Task: estimate the r²SCAN result for LaPtAu2 (C2/c) (+2.4% uniaxial strain along [100]).
Answer: computed band gap 0.00 eV

Q: What does HSE06 give for In5N2As3 (R3m, no. 160)?
A: The computed band gap is 0.00 eV.

Q: What does HSE06+D3 give for C6H10N2O4 (Ibam) (at 8 GPa)?
A: The computed band gap is 2.20 eV.

Task: estimate the HSE06 result for VTi3Se3Te5 (P3m1, no. 156).
Answer: computed band gap 0.00 eV